Simulation summary

At the r2SCAN level, Lu3InC (Cmcm, #63) shows a formation energy of -0.6 eV per atom.